Within r2SCAN meta-GGA, tetragonal Ba$_{3}$Lu$_{2}$O$_{6}$ (I4/mmm) is found to have an E$_{f}$ of -3.27 eV/atom.
Within r2SCAN meta-GGA, monoclinic Mg$_{2}$As$_{2}$O$_{7}$·2H$_{2}$O (P2$_{1}$/c) is found to have an E$_{f}$ of -1.71 eV/atom.
monoclinic IrNi$_{5}$ (C2/m) was studied in r2SCAN+rVV10, where its E$_{f}$ equals 0.01 eV/atom.
rhombohedral InO$_{3}$Sb (R$\bar{3}$) was studied in r2SCAN+rVV10, where its E$_{f}$ equals -1.40 eV/atom.
Within r2SCAN+U, monoclinic Al$_{15}$Cu$_{8}$O$_{32}$Rh (C2/m) is found to have an E$_{f}$ of -2.51 eV/atom.
monoclinic OsSbTe (P2$_{1}$/c) was studied in HSE06 hybrid DFT, where its E$_{f}$ equals -0.23 eV/atom.
rhombohedral Al$_{7}$Cu$_{8}$O$_{16}$Rh (R$\bar{3}$m) was studied in B3LYP, where its E$_{f}$ equals -2.20 eV/atom.
cubic CrNi$_{3}$Te$_{4}$ (P$\bar{4}$3m) was studied in r2SCAN meta-GGA, where its E$_{f}$ equals -0.17 eV/atom.
Within r2SCAN+rVV10, rhombohedral GeO$_{3}$Zr (R$\bar{3}$) is found to have an E$_{f}$ of -2.58 eV/atom.
Within r2SCAN meta-GGA, TbIrGa₃ (Pm3̄m, no. 221) is found to have an E$_{f}$ of -0.75 eV/atom.
Na2Ag4In3 (P-3m1) was studied in r2SCAN meta-GGA, where its E$_{f}$ equals -0.08 eV/atom.
Within r2SCAN meta-GGA, triclinic N$_{16}$TaY$_{7}$Zr$_{8}$ (P$\bar{1}$) is found to have an E$_{f}$ of -1.90 eV/atom.
monoclinic La$_{12}$O$_{28}$PSb$_{3}$ (C2/m) was studied in r2SCANh, where its E$_{f}$ equals -3.19 eV/atom.
ErNi₆Ge₄ (P6̄m2, no. 187) was studied in r2SCAN meta-GGA, where its E$_{f}$ equals -0.47 eV/atom.
orthorhombic MgO$_{5}$Pb$_{2}$ (Cmcm) was studied in HSE06 hybrid DFT, where its E$_{f}$ equals -1.24 eV/atom.
Within r2SCAN meta-GGA, trigonal CdO$_{6}$Sb$_{2}$ (P$\bar{3}$1m) is found to have an E$_{f}$ of -1.54 eV/atom.
ErCu3Ni4O12 (Im-3) was studied in r2SCAN meta-GGA, where its E$_{f}$ equals -1.31 eV/atom.
Ba2ZrO3 (Immm) was studied in r2SCAN+rVV10, where its E$_{f}$ equals -2.94 eV/atom.
trigonal SnTe$_{2}$Tl (P$\bar{3}$m1) was studied in r2SCAN+rVV10, where its E$_{f}$ equals -0.29 eV/atom.
orthorhombic As$_{4}$Na$_{4}$SiSr$_{2}$ (Cmc2$_{1}$) was studied in HSE06 hybrid DFT, where its E$_{f}$ equals -0.76 eV/atom.
monoclinic As$_{2}$BaP (C2/m) was studied in r2SCAN meta-GGA, where its E$_{f}$ equals -0.77 eV/atom.
Within r2SCAN+rVV10, rhombohedral MnTe$_{3}$V (R$\bar{3}$) is found to have an E$_{f}$ of -0.49 eV/atom.
pyrochlore yttrium hafnate was studied in HSE06 hybrid DFT, where its E$_{f}$ equals -3.67 eV/atom.
Within r2SCAN+rVV10, tetragonal barium disulfide (BaS$_{2}$) (I4/mcm) is found to have an E$_{f}$ of -1.67 eV/atom.